Within PBEsol, tetragonal ordered Sn₀.₁₂₅Si₀.₈₇₅ in P4̄m2, No. 115 (using the GeSi₇ cell parameters) is found to have a C44 of 62.94 GPa, a νH of 0.295, a longitudinal sound velocity vl (polycrystalline) of 7.378 km s⁻¹, a speed of sound (shear waves, polycrystal) of 3.977 km s⁻¹ and a Debye temperature (elastic) of 483.4 K. HgZnS2 in P3m1 was studied in Stillinger-Weber (force field), where its C44 equals 22.90 GPa.